First-principles data

IrPO4 [No. 63], (111)-oriented surface
functional: DFT (r2SCAN)
WF: 7.00 eV

SmCo2RuB2 [No. 65], (111)-oriented surface
functional: DFT (r2SCAN)
WF: 3.94 eV

GaTiTeSeSCl [No. 164], (0001)-oriented surface
functional: r2SCAN+D4
WF: 4.80 eV

BaTaN2 [No. 129], (001)-oriented surface
functional: r2SCAN+rVV10
WF: 3.14 eV